| Crystal | Space group | Case | Theory | Remark | Defect formation energy [eV] |
|---|---|---|---|---|---|
| NbWV2S8 | Pmm2, orthorhombic | neutral niobium self-interstitial, relative to the pure elements, supercell of 24 atoms | vdW-DF-cx | doubtful: it includes the strain energy of another functional's geometry | -2.17 |
| LiFePb2O6 | R3, rhombohedral | neutral lead vacancy (site 2 of 2), relative to the pure elements, supercell of 40 atoms | BEEF-vdW | doubtful: it includes the strain energy of another functional's geometry | 3.15 |
| Sc3RuAg2 | P4/mmm, tetragonal | neutral ruthenium vacancy, relative to the pure elements, supercell of 24 atoms | HSE06 | doubtful: it includes the strain energy of another functional's geometry | 2.59 |
| ZnGa3Al12 | P4/mmm | neutral N interstitial, 32-atom cell, from the pure elements | HSE06 | doubtful: it includes the strain energy of another functional's geometry | -0.25 |
| Na2MoF6 | P-31m, trigonal | neutral molybdenum antisite on the sodium site, relative to the pure elements, supercell of 27 atoms | r²SCAN | - | 3.26 |
| CsHgAlF6 | P312, trigonal | neutral mercury self-interstitial, relative to the pure elements, supercell of 27 atoms | r²SCAN | - | 0.39 |
| ScRhNi2B | P4/mmm, tetragonal | neutral boron vacancy, relative to the pure elements, supercell of 30 atoms | r²SCAN | - | -0.69 |
| PtNiAl3 | P3m1 | neutral Al vacancy (site 1 of 9), 45-atom cell, from the pure elements | HSE06 | doubtful: it includes the strain energy of another functional's geometry | 3.55 |
| Ta7Ir | Pm-3, cubic | neutral oxygen interstitial, Ir-rich limit, 32-atom supercell | SevenNet-l3i5 (machine-learned potential) | - | 0.66 |
| Mg2RuFeO6 | R3, rhombohedral | neutral lithium interstitial, relative to the pure elements, supercell of 40 atoms | r²SCAN | doubtful: the cells may be in different spin or electronic states, so their differences needn't come from the stated change | -3.37 |
| CsPb2F5 | I4/mmm, tetragonal | neutral lead vacancy, relative to the pure elements, supercell of 32 atoms | r²SCAN+rVV10 | - | 4.49 |
| YScNb2Ge2 | P4mm, tetragonal | neutral hydrogen interstitial, relative to the pure elements, supercell of 24 atoms | PET-OMAD-S (machine-learned potential) | - | -0.79 |
| Cs2ZnS2 | Ibam, orthorhombic | neutral helium interstitial, relative to the pure elements, supercell of 30 atoms | HSE06 | doubtful: it includes the strain energy of another functional's geometry | 0.22 |
| Pb7SnS4Se4 | P2/m, monoclinic | neutral selenium vacancy, relative to the pure elements, supercell of 32 atoms | PET-MAD-S 1.6 (machine-learned potential) | - | 2.61 |
| ZnV2O4 | R3m | neutral O vacancy (site 2 of 4), 28-atom cell, from the pure elements | GGA-PBEsol | - | 5.69 |
| Nb2CuC MAX phase | - | neutral niobium vacancy, relative to the pure elements, supercell of 32 atoms | r²SCAN | - | 3.50 |